Calculated properties

- one antimony atom incorporated on the cobalt sublattice of CoSi at 0.1 Å below the Co/Si-terminated (100) face, off-site relaxation of Sb: BEEF-vdW on rescaled rev-vdW-DF2 geometries (remark: the same calculation in rev-vdW-DF2 missed its lab check on pure metals; metastable, as the impurity lies lower away from the site; reference state: metastable, as a structure with a displaced host atom lies over 1 eV lower) segregation energy (from the like site 4.3 Å deep, negative if this site is favored) -5.20 eV
- copper [Fm3̄m], Cu-site Mo at the (111) ESF: RPBE on r2SCAN geometries (remark: not checked against measurements) segregation energy (on the site nearest the fault plane, negative if bound) 0.011 eV, segregation energy (on the lowest site near the fault, negative if bound) -0.001 eV
- one chlorine atom incorporated on the nickel sublattice of NiSi at 0.5 Å below the Ni/Si-terminated (111) face, indexed with b < a < c, Cl off-site after relaxation: r2SCAN+rVV10 on rescaled rev-vdW-DF2 geometries (remark: the same calculation in rev-vdW-DF2 missed its lab check on pure metals; metastable, as the impurity lies lower away from the site; reference state: metastable, as a structure with a displaced host atom lies over 1 eV lower) segregation energy (from the like site 4.0 Å deep, negative if this site is favored) -4.71 eV
- iridium [Fm3̄m], substitutional In on the Ir site at the (111) intrinsic stacking fault: r²SCAN (remark: not checked against measurements) segregation energy (on the site nearest the fault plane, negative if bound) -0.320 eV
- molybdenum [Im3̄m], ruthenium on the molybdenum sublattice at the γus configuration for (110) slip by 1/2[11̄1]: PBEsol on r2SCAN geometries (remark: not checked against measurements) segregation energy (on the site nearest the fault plane, negative if bound) -0.526 eV
- carborundum [F4̄3m], substitutional Sc on the Si site at the (111) intrinsic stacking fault, in the q = -1 charge state: HSE06 on r2SCAN geometries (VASP) (remark: not checked against measurements; uncertain by about 0.01 eV from the potential step across the fault) segregation energy (on the site nearest the fault plane, negative if bound, from the side of the polar fault on which the guest's energy is lower) -0.163 eV
- germanium [P6₃/mmc], interstitial He at the I3 (T2) stacking fault on (0001), in the q = 0 charge state: PBEsol on rescaled r2SCAN geometries (VASP) (remark: not checked against measurements) segregation energy (on the lowest site in or beside the fault, negative if bound) -0.006 eV
- Ru [Fm-3m], Sb on Ru's site at the coherent twin boundary on (111): r²SCAN (remark: not checked against measurements; the reference site may not be converged) segregation energy (on the site nearest the fault plane, negative if bound) 0.414 eV, segregation energy (on the lowest site near the fault, negative if bound) -0.014 eV
- TiN [Fm-3m], Cl on N's site at the top of the slip by 1/2[1-10] on (110): r²SCAN (remark: not checked against measurements) segregation energy (on the site nearest the fault plane, negative if bound) -0.855 eV
- boron monophosphide [F4̄3m], Ge substituting for P at the (111) coherent twin boundary, rotation twin, q = -1: r2SCAN (VASP) (remark: not checked against measurements; uncertain by about 0.005 eV from the potential step across the fault) segregation energy (on the site nearest the fault plane, negative if bound, from the side of the polar fault on which the guest's energy is lower) -0.084 eV
- GaN [F-43m], Fe on Ga's site at the intrinsic stacking fault on (111), charge 0: PBEsol on r2SCAN geometries (remark: not checked against measurements) segregation energy (on the site nearest the fault plane, negative if bound) 0.019 eV, segregation energy (on the lowest site near the fault, negative if bound) -0.002 eV
- zinc monoxide [P6₃mc], vacancy on the O sublattice at the (101̄0) inversion domain wall (IDB* model), in the q = 0 charge state: PBEsol on r2SCAN geometries (remark: not checked against measurements) segregation energy (on the site nearest the fault plane, negative if bound) -0.058 eV, segregation energy (on the lowest site near the fault, negative if bound) -0.085 eV
- gold [Fm3̄m], indium on the gold sublattice at the γus configuration for (111) slip by 1/6[112̄]: PBEsol on r2SCAN geometries (remark: not checked against measurements) segregation energy (on the site nearest the fault plane, negative if bound) -0.076 eV
- ZnTe [F-43m], Sb on Te's site at the coherent twin boundary on (111), a rotation twin, charge -1: PBEsol on r2SCAN geometries (remark: not checked against measurements) segregation energy (on the site nearest the fault plane, negative if bound, from the side of the polar fault on which the guest's energy is lower) 0.012 eV, segregation energy (on the lowest site near the fault, negative if bound, from the side of the polar fault on which the guest's energy is lower) 0.000 eV
- elemental tantalum [Im3̄m], germanium on the tantalum sublattice at the γus configuration for (110) slip by 1/2[11̄1]: PBEsol on r2SCAN geometries (remark: not checked against measurements) segregation energy (on the site nearest the fault plane, negative if bound) -0.286 eV
- substitutional Cl on one Si site 1.5 Å below the Si-terminated IrSi(011) surface, axis convention b < a < c: rev-vdW-DF2 (remark: this method missed its lab check on pure metals; metastable, as the impurity lies over 1 eV lower away from the site; reference state: a whole plane shifted sideways, so it may depend on the slab's size) segregation energy (from the like site 4.5 Å deep, negative if this site is favored) -0.14 eV